Calculated properties

InKO<sub>2</sub> (Pna2<sub>1</sub>) by r²SCAN (remark: doubtful) → hole effective mass m<sub>h</sub>* harmonically averaged over directions 1.959 m_0
AcBrMgSn (R-3m) by r²SCAN+D3(BJ) → hole effective mass m<sub>h</sub>* harmonically averaged over directions 0.482 m_0
As<sub>2</sub>CaMg<sub>2</sub>O<sub>8</sub> (P-3) by r²SCAN+rVV10 (remark: doubtful) → hole effective mass m<sub>h</sub>* harmonically averaged over directions 7.909 m_0
AgAlO<sub>5</sub>S (C2/c) by PBEsol → hole effective mass m<sub>h</sub>* harmonically averaged over directions 3.675 m_0, Voigt–Reuss–Hill shear modulus 34.65 GPa, Young's modulus (Voigt–Reuss–Hill average) 92.99 GPa, Poisson's ratio (Voigt–Reuss–Hill average) 0.342, polycrystalline longitudinal sound velocity 5.591 km/s
Ag<sub>3</sub>AuSeTe (R3) by r²SCAN → hole effective mass m<sub>h</sub>* harmonically averaged over directions 0.984 m_0
Al<sub>3</sub>AsP<sub>2</sub> (Cm) by r²SCAN → hole effective mass m<sub>h</sub>* harmonically averaged over directions 0.328 m_0
CdMgO<sub>3</sub>Zn (P6<sub>3</sub>mc) by r²SCAN+rVV10 → hole effective mass m<sub>h</sub>* harmonically averaged over directions 0.921 m_0
AsBiLi<sub>6</sub> (P-6m2) by PBEsol (remark: doubtful: the gap is so narrow that the bands may be inverted) → hole effective mass m<sub>h</sub>* harmonically averaged over directions 0.285 m_0
rock-salt NaBr (Fm-3m) by rSCAN → hole effective mass m<sub>h</sub>* harmonically averaged over directions 1.014 m_0
Sr2Ca3Bi2O2 (P-4m2) by mBEEF → hole effective mass m<sub>h</sub>* harmonically averaged over directions 0.235 m_0, mixing energy relative to Sr<sub>5</sub>Bi<sub>2</sub>O<sub>2</sub> and Ca<sub>5</sub>Bi<sub>2</sub>O<sub>2</sub> in the P4/mmm structure 9.919 meV atom⁻¹
BrCl<sub>5</sub>Cs<sub>2</sub>Pb (I4mm) by rMGGAC (remark: doubtful) → hole effective mass m<sub>h</sub>* harmonically averaged over directions 1.581 m_0
As<sub>2</sub>KNaZn<sub>2</sub> (P-3m1) by PBEsol → hole effective mass m<sub>h</sub>* harmonically averaged over directions 0.088 m_0, Voigt–Reuss–Hill shear modulus 25.72 GPa, Young's modulus (Voigt–Reuss–Hill average) 62.73 GPa, C<sub>11</sub> 122.5 GPa, C<sub>12</sub> 38.64 GPa
GeHfO<sub>8</sub>Sn<sub>2</sub> (Cmm2) by PBEsol → hole effective mass m<sub>h</sub>* harmonically averaged over directions 1.603 m_0, Voigt–Reuss–Hill shear modulus 100.3 GPa, Young's modulus (Voigt–Reuss–Hill average) 259.1 GPa, Poisson's ratio (Voigt–Reuss–Hill average) 0.291, polycrystalline longitudinal sound velocity 6.794 km/s
Mg2BN2Cl (C2/c) by SCAN+rVV10 → hole effective mass m<sub>h</sub>* harmonically averaged over directions 1.751 m_0
BeO<sub>2</sub> (Pa-3) by PBEsol (remark: doubtful) → hole effective mass m<sub>h</sub>* harmonically averaged over directions 1.047 m_0
LaPSeSr (R3m) by r²SCAN → hole effective mass m<sub>h</sub>* harmonically averaged over directions 0.701 m_0